When the gas-phase dissociative electron attachment e⁻ + CoCp(NH3) → Co(NH3)⁻ (as loosely held pieces) + Cp is calculated with PBE0-D3(BJ)//ωB97X-D3(BJ) (remark: not checked against measurements), the 0 K thermochemical threshold energy is 3.02 eV.
We ran LAK on r²SCAN geometries on an O atom (bonded to 1 In and 2 Ga; to 1 In and 3 Ga without the defect; 2.96 Å from the defect) at interstitial H (charge +1; as a hydroxyl; nearest metals Ga at 2.5 Å, Ga at 2.6 Å, Ga at 2.7 Å, In at 2.8 Å and Zn at 2.8 Å) in a-InGaZnO₄ (cooling rate 270 K/ps) (remark: such values missed their lab check; a learned potential made the glass) and found that its ¹⁷O NMR quadrupolar coupling parameter C_Q is 3.68 MHz.